{"formula": "vanadium-for-molybdenum substitution paired with an adjacent hydrogen adatom in free-standing 2H-phase monolayer MoS₂", "xc": "dielectric-dependent range-separated hybrid r2SCAN", "most stable charge state for EF at midgap [e]": 0.00, "upper limit of the stable charge-state range [e]": 1, "lowest stable charge state [e]": -1}
{"formula": "Si_S defect in a free-standing 2H-WS₂ monolayer", "xc": "dielectric-dependent range-separated hybrid r2SCAN", "most stable charge state for EF at midgap [e]": -1, "upper limit of the stable charge-state range [e]": 1, "lowest stable charge state [e]": -1}
{"formula": "W adatom on freestanding 1L-WSe₂ (2H, biaxial strain ε = +2%)", "xc": "DFT-HSE06", "most stable charge state for EF at midgap [e]": 0.00, "upper limit of the stable charge-state range [e]": 1, "lowest stable charge state [e]": -1}